DFT results

## free-standing ZrO₂ slab (parent phase: monoclinic P21/c, orientation: (001), cation layers: 6), 2×1 cell, bare, 2 Gd on Zr sites and 1 O vacancy per 54 Å² cell, dopants in the outermost cation layer
r2SCAN+rVV10 results
remark: not checked against measurements
mean effective coordination number of Gd: 4.7
mean bond length of Gd: 2.243 Å
mean Bader charge of Gd: 2.08 e
shortest distance from Gd to Gd: 4.14 Å
shortest distance from Gd to O vacancy: 2.37 Å
mean change in the bond vectors far from the dopants: 0.05 Å

## a free-standing (010) film of 6 cation layers cut from polar orthorhombic (Pca21) Hf0.5Zr0.5O2, polar axis c, Hf and Zr in alternate planes, 2×1 cell, bare, doped with 2 Gd for Hf and 1 O vacancy per 53 Å² cell, dopants in the middle layers
r2SCAN+rVV10 results
remark: not checked against measurements; the doped film is only metastable
mean effective coordination number of Gd: 7.3
mean bond length of Gd: 2.335 Å
mean Bader charge of Gd: 2.12 e
shortest distance from Gd to Gd: 4.80 Å
shortest distance from Gd to O vacancy: 1.83 Å
mean change in the bond vectors far from the dopants: 0.12 Å